{"formula": "α-cristobalite SiO₂(101) slab with single (Q3) silanols at a coverage of 4.9 nm⁻²", "case": "Ru atom (in HORu; bonded to O, and to O of the surface) of the adsorbed product of the step O-Ru(C5H5)* + H2O + H2O → O-Ru(OH)* + CpH + H2O (earlier: RuCp2 binds at O-H and loses Cp as CpH), surface concentration Γ = 0.61 nm⁻²", "xc": "r2SCAN ΔSCF on r2SCAN+rVV10 geometries", "remark": "not checked against measurements; the product may have lower forms; about the mean of a spin-split line; functionals disagree widely; less sure for a transition metal in a compound", "initial-state part of the Ru 3d5/2 shift (relative to Ru bonded to 10 C in gaseous RuCp2) [eV]": 2.19}